{"compound": "clean Ru(0001)", "system": "C atom (in C6H7; bonded to 3 H and C) of reacted Pt(MeCp)Me3 (split into C2H6Pt (on Ru), C6H7 (on Ru) and CH3 (on Ru)), adsorbed at a surface density of 0.99 × 10¹⁴ per cm²", "method": "RPBE ΔSCF on r2SCAN+rVV10 geometries", "remark": "its lab check passed, but had no case like this; other products may be lower", "core-level C 1s binding energy (from the Fermi level, calibrated to one measured line) [eV]": 284.43}
{"compound": "pristine TiN(100)", "system": "surface N atom (bonded to 5 Ti, and to Si of the adsorbate; 0.3 Å above the adsorbate-free surface's top heavy atom) beside intact adsorbed SiCl4, adsorbed at a surface density of 0.86 × 10¹⁴ per cm²", "method": "RPBE ΔSCF on r2SCAN+rVV10 geometries", "remark": "its lab check passed, but had no case like this; at best metastable, as a reacted form is lower", "core-level N 1s binding energy (from the Fermi level, calibrated to one measured line) [eV]": 397.58, "core-level N 1s binding-energy shift (relative to the substrate's own line) [eV]": 0.36}
{"compound": "amorphous In-Ga-Zn oxide (In:Ga:Zn = 2:1:3)", "system": "Zn atom (neighbours O at 1.92, 1.95, 2.01 and 2.10 Å; H at 1.74 Å; nearest metal Zn at 2.64 Å; 1.74 Å from the defect) at interstitial H (charge 0; as H on metal; nearest metals Zn at 1.6 Å, Zn at 1.7 Å, Zn at 1.9 Å, Zn at 3.2 Å and Zn at 3.2 Å)", "method": "DFT (r2SCAN)", "remark": "a learned potential made the glass; the structure isn't a minimum in HSE06; the isotropic part lacks core polarization; this form is never the stable one in HSE06", "isotropic ⁶⁷Zn hyperfine coupling [MHz]": -44.0, "principal ⁶⁷Zn hyperfine value (smallest in size) [MHz]": -36.1, "principal ⁶⁷Zn hyperfine value (middle in size) [MHz]": -36.4, "principal ⁶⁷Zn hyperfine value (largest in size) [MHz]": -59.3}
{"compound": "CH2C(C)N adsorbed on the (110) facet of Al3Ta with Al as the terminating layer", "method": "rev-vdW-DF2", "remark": "this method missed its lab check", "formation energy (against CH4(g), NH3(g) and H2(g)) [eV]": 3.78}
{"compound": "amorphous Ga-Zn oxide (Ga:Zn = 5:1)", "system": "Ga atom (bonded to 4 O; 3.87 Å from the defect) at an O vacancy holding one H (charge +1; as H on metal; the missing O was bonded to 3 Ga; nearest metals Ga at 1.7 Å, Ga at 1.8 Å, Ga at 2.2 Å, Ga at 3.5 Å and Ga at 3.5 Å)", "method": "DFT (r2SCAN)", "remark": "such values missed their lab check; a learned potential made the glass", "quadrupole coupling C_Q of ⁷¹Ga [MHz]": 23.6, "field-gradient asymmetry η": 0.58}
{"compound": "rock salt GaN with Be on 2.08% of the cation sites and O on 2.08% of the anion sites", "system": "stress-free, one quasi-random Ga47BeN47O cell", "method": "HSE06 on r2SCAN+rVV10 geometries", "remark": "not checked against measurements", "highest filled level relative to the wurtzite phase's (aligned at the anions) [eV]": 0.17, "lowest empty level relative to the wurtzite phase's (aligned at the anions) [eV]": -1.08}
{"compound": "oxygen vacancy near the a-Al2O3/a-In3GaZn2O8 interface", "system": "1.3 Å into the amorphous Al2O3 from interface 1, total charge +2, reaction: H in the O vacancy + H on a nearby anion → the vacancy + H2", "method": "hybrid DFT (HSE06)", "remark": "one path at one site in one model; an end point may not be fully relaxed; may include a change elsewhere in the stack; not checked against measurements", "reverse barrier [eV]": 0.38}
{"compound": "9R Li", "space_group": "#166", "system": "geometry optimized at the r²SCAN level", "method": "r2SCAN + Boltzmann transport with a constant mean free path", "remark": "not checked against measurements", "transverse orbital magnetoresistance Δρ/ρ (averaged over three axes, with field times mean free path at 100 T nm) [%]": 0.91, "transverse orbital magnetoresistance Δρ/ρ (averaged over three axes, with field times mean free path at 1000 T nm) [%]": 14, "longitudinal orbital magnetoresistance Δρ/ρ (averaged over three axes, with field times mean free path at 100 T nm) [%]": 0.056, "longitudinal orbital magnetoresistance Δρ/ρ (averaged over three axes, with field times mean free path at 1000 T nm) [%]": 1.2}
{"compound": "solid Al(C7H19Si2)2(C5H11Si) (C7H19Si2 has SMILES C[Si](C)(C)[CH-][Si](C)(C)C, C5H11Si has SMILES [CH-]=C[Si](C)(C)C)", "system": "crystalline molecular solid, P-1 symmetry, primitive-cell Z = 2", "method": "rev-vdW-DF2", "density [g/cm³]": 1.011}
{"compound": "amorphous indium gallium zinc oxide with an atomic ratio of In:Ga:Zn = 2:1:1", "system": "Zn atom (bonded to 4 O; 3.72 Å from the defect) at interstitial H (charge -1; as a hydroxyl; nearest metals Ga at 2.4 Å, Ga at 2.7 Å, In at 2.7 Å, Ga at 2.8 Å and Ga at 3.1 Å)", "method": "HSE06 on r2SCAN geometries", "remark": "such values missed their lab check; a learned potential made the glass; the structure isn't a minimum in HSE06; it may ionize in a larger cell; metals trap two of the electrons, and in HSE06 such forms are almost never as stable as charge +1", "quadrupole coupling C_Q of ⁶⁷Zn [MHz]": -14.8}
{"compound": "phosphosilicate glass (PSG) with P:Si = 1:8 (Si32P4O74 model)", "system": "one H2O molecule, most stable site in a single supercell, center 2.16 Å from the nearest unperturbed host atom, shortest guest–host distance d(H–O) = 1.70 Å, static", "method": "r2SCAN+rVV10", "remark": "the glass is a bond-switching model", "harmonic wavenumber of the guest with the glass held still (7th highest mode) [cm-1]": 320, "harmonic wavenumber of the guest with the glass held still (8th highest mode) [cm-1]": 300, "harmonic wavenumber of the guest with the glass held still (9th highest mode) [cm-1]": 260}
{"compound": "H-terminated Si(001)-(2×1)", "system": "reaction SiCl2(g) + H* → SiHCl2* (insertion in a surface bond) at a surface Si atom, 2.36 nm² simulation cell", "method": "transition-state theory on r2SCAN+rVV10", "remark": "not checked against measurements", "log10 of the rate of crossing the barrier in s⁻¹ (from the gas at 1 Torr, per free site, 400 °C)": 1.5, "log10 of the rate of crossing the barrier in s⁻¹ (from the gas at 1 Torr, per free site, 600 °C)": 1.5, "log10 of the rate of crossing the barrier in s⁻¹ (from the gas at 1 Torr, per free site, 800 °C)": 1.6, "log10 of the rate of crossing the barrier in s⁻¹ (from the gas at 1 Torr, per free site, 1000 °C)": 1.7, "log10 of the rate constant of crossing the barrier in s⁻¹ (from the adsorbed state, 400 °C)": 8.3, "log10 of the rate constant of crossing the barrier in s⁻¹ (from the adsorbed state, 600 °C)": 9.2}
{"compound": "Hacac adsorbed on Ru/Si-terminated CsCl-type RuSi(110)", "system": "Hacac: acetylacetone (enol)", "method": "rev-vdW-DF2", "shortest bond from adsorbate C to surface Ru [Å]": 2.23, "shortest bond from adsorbate O to surface Si [Å]": 1.73, "longest C-C bond length within the adsorbate [Å]": 1.52, "longest C-O bond length within the adsorbate [Å]": 1.46}
{"compound": "bcc Mo(110) metal-to-metal contact with an interfacial layer of melt-quenched W2N, ca. 10 Å thick", "system": "lowest-energy structure of 3 small-cell samples, stack written from bottom to top, close-packed directions parallel", "method": "r2SCAN + Landauer transport", "remark": "this method missed its lab check on sharp joins of pure metals; a learned potential made the glass; the film has reacted with the leads", "specific resistance [fΩ m²]": 3.10, "mean electron reflection probability [%]": 78.2, "Landauer conductance per area [×10¹⁵ S/m²]": 0.2522}
{"compound": "lanthanum substituting for barium at the 180-degree domain wall on (100) in tetragonal BaTiO3", "system": "a and b constrained to SrTiO3 substrate values, total defect charge q = +1, defect at x, y, z = (0, 0, 0) in the non-polar parent phase cell, one per 65 Å² of wall area", "method": "r2SCAN on r2SCAN+rVV10 geometries", "remark": "not checked against measurements; the defect partly reverses its neighbours; uncorrected for its images' field, which can attract the wall", "binding energy to the wall (positive if they attract) [eV]": 0.001, "size of its energy difference between the two domains [eV]": 0.000}
{"compound": "C2H2(ad) → CHC(ad) + H(ad) on β-Mo2N(001) (Mo/N-terminated)", "method": "RPBE//rev-vdW-DF2", "remark": "not checked against measurements", "reaction energy (each species adsorbed separately) [eV]": -0.06}
{"compound": "solid C4H14N2Si2 (SMILES CN(C)N1[SiH2]CC[SiH2]1)", "system": "molecular crystal, space group P21/c, 4 formula units per primitive cell", "method": "PBE0-D4//rev-vdW-DF2", "remark": "the same calculation in rev-vdW-DF2 missed its lab check on differences between like compounds; melting and decomposition are ignored", "log10 of the vapor pressure in Pa (-50 °C)": 0.5, "log10 of the vapor pressure in Pa (0 °C)": 3.3, "log10 of the vapor pressure in Pa (25 °C)": 4.4, "log10 of the vapor pressure in Pa (50 °C)": 5.2, "sublimation temperature at a vapor pressure of 1 Torr [K]": 249}
{"compound": "InGaZnO4 (R3m) containing 3.1×10²¹ cm⁻³ of Ge_Zn defects (25% of Zn sites)", "system": "Ga and Zn on separate crystal planes, periodically arranged neutral dopants, cell fixed to the undoped r2SCAN one, spin-orbit interaction omitted", "method": "TASK on r2SCAN geometries", "remark": "the same calculation in HSE06 missed its lab check", "optical effective mass along c (undoped host with as many electrons in rigid bands) [m_e]": 1.10, "optical effective mass perpendicular to c (undoped host with as many electrons in rigid bands) [m_e]": 0.684}
{"compound": "TaN", "space_group": "#187", "system": "unsupported (11-20) film with a thickness of 0.44 nm, made, conduction along [0001] at 300 K, 3 atomic planes thick", "method": "DFT (r2SCAN)", "remark": "not checked against measurements; magnetic here, unlike the bulk, perhaps spuriously", "ballistic conductance per width [G₀/nm]": 4.67, "ballistic conductance per cross-sectional area [×10¹⁵ S/m²]": 0.822, "ratio to the bulk's ballistic conductance per area": 34.8, "ratio to the bulk's conductivity (at the same constant relaxation time)": 51.2, "share of the ballistic conductance in the majority spin channel [%]": 51}
{"compound": "2H-AlN", "system": "Se_N, q = +1", "method": "hybrid DFT (HSE06)", "distance from Se to Al (the 3 nearest Al) [Å]": 2.25, "stretching force constant between Se and Al (the 3 nearest Al) [eV/Å²]": 11.7, "distance from Se to Al (the 4th nearest Al) [Å]": 2.33, "stretching force constant between Se and Al (the 4th nearest Al) [eV/Å²]": 7.7}
{"compound": "amorphous indium gallium zinc oxide with an atomic ratio of In:Ga:Zn = 1:1:4", "system": "Zn atom (bonded to 4 O; 3.23 Å from the defect) at an O vacancy (charge +2; the missing O was bonded to 1 In, 1 Ga and 2 Zn; nearest metals Ga at 2.0 Å, Zn at 2.1 Å, Zn at 2.6 Å, In at 2.7 Å and Zn at 3.2 Å)", "method": "DFT (r2SCAN)", "remark": "not checked against measurements; a learned potential made the glass; includes a lasting rearrangement of the glass; without the cell's charged background, about 0.2 eV higher per unit of positive charge; with the core hole its sign may differ", "initial-state Zn 1s binding-energy shift (relative to its element's mean in the defect-free film) [eV]": 0.02, "initial-state Zn 1s binding-energy shift (relative to the same atom without the defect) [eV]": -0.34}
{"compound": "CoO + Cl⁺ + 2e⁻ channel in the electron ionization of gas-phase CoOCl", "method": "ωB97M-V//ωB97X-D3(BJ)", "remark": "not checked against measurements", "thermochemical threshold energy at 0 K [eV]": 16.94}
{"compound": "α-quartz SiO2", "space_group": "#154", "system": "C_Si-F_O, lowest-energy configuration for each charge state", "method": "hybrid DFT (HSE06)", "remark": "depends on the cell's size; its two charges lie on unlike sites or axes; not checked against measurements", "pressure coefficient of the transition level's height above the valence band (0/-1) [meV/GPa]": -218, "pressure coefficient of the transition level's depth below the conduction band (0/-1) [meV/GPa]": 323}
{"compound": "SiC", "space_group": "#216", "system": "[111] tensile deformation with full transverse and shear relaxation", "method": "DFT (r2SCAN)", "transverse strain (along [1-10], at 15% tensile strain) [%]": -0.5, "transverse strain (along [1-10], at 17.5% tensile strain) [%]": -0.4}
{"compound": "gas-phase dissociation SnMe3(NCO) → SnMe3 + NCO", "method": "B2GP-PLYP-D3(BJ)//ωB97X-D3(BJ)", "remark": "not checked against measurements", "bond dissociation energy at 0 K [eV]": 4.33}
{"compound": "GaP", "space_group": "#216", "system": "[110] tensile deformation with full transverse and shear relaxation", "method": "HSE06 on r2SCAN geometries", "remark": "the same calculation in r2SCAN missed its lab check", "ideal tensile strength (estimated at r2SCAN's peak strain) [GPa]": 19.3}
{"compound": "MoSi2", "space_group": "I4/mmm", "system": "free-standing 0.39 nm thick (001) film, 3 atomic layers, both faces Si-terminated and cut 1.29 Å above the next Mo layer", "method": "RPBE on rescaled r2SCAN geometries", "remark": "not checked against measurements; the relaxation wasn't fully converged", "excess energy over the bulk crystal (0 K) [eV/atom]": 0.932, "excess energy per nominal surface area (0 K) [J/m²]": 2.15}
{"compound": "freestanding (010)-oriented HfO2 thin film 6 cation layers thick, cut from the ferroelectric orthorhombic Pca2_1 phase", "system": "polar along c, each face carrying 4 H2O per 26 Å² surface cell", "method": "r2SCAN+rVV10", "remark": "not checked against measurements", "effective coordination number in cation layer 1 (counted from the surface, mean of both faces)": 6.8, "effective coordination number in cation layer 2 (counted from the surface, mean of both faces)": 6.9, "effective coordination number in cation layer 3 (counted from the surface, mean of both faces)": 6.8}
{"compound": "the transition state of the gas-phase protolysis CoCp(CO)2 + HCOOH → Co(HCOO)(CO)2 + CpH", "system": "singlet path", "method": "ωB97X-D3(BJ)", "H-C distance (forming bond) [Å]": 1.22, "H-C Mayer bond order (forming bond)": 0.64}
{"compound": "peroxide defect (q = +2) formed by hole self-trapping in amorphous In-Zn oxide with In:Zn = 1:1", "system": "on atoms within a few Å of an O site at the top of the valence band, originally bonded to Zn at 1.95 Å, Zn at 1.97 Å, Zn at 2.00 Å, In at 2.23 Å, Fermi level at the conduction band minimum, against the perfect film", "method": "DFT (r2SCAN)", "remark": "a learned potential made the glass; not checked against measurements, and a related check on crystals missed; one site in one model; the holes would rather be in the valence band", "formation energy (charge +2) [eV]": 2.46}
{"compound": "wurtzite Al0.67Sc0.33N in which Zn replaces 12.5% of the cations and 4.17% of the N sites are left vacant for charge compensation", "system": "fully relaxed, single Al26Sc16Zn6N46 SQS, single domain", "method": "DFT-PBEsol", "remark": "not checked against measurements", "elastic constant C11 [GPa]": 251, "elastic constant C12 [GPa]": 135, "elastic constant C13 [GPa]": 116, "elastic constant C33 [GPa]": 162, "elastic constant C44 [GPa]": 86}
{"compound": "Ge(NH2)3⁻ + Cl dissociation channel of electron attachment to an isolated GeCl(NH2)3 molecule", "method": "r2SCAN-D4//ωB97X-D3(BJ)", "remark": "not checked against measurements", "thermochemical threshold energy at 0 K [eV]": 2.78}